Calculated properties

With MACE-MPA-0 (machine-learned potential), we obtain for Sr₃Sb₄ (Fdd2, orthorhombic) a B0 of 29 GPa.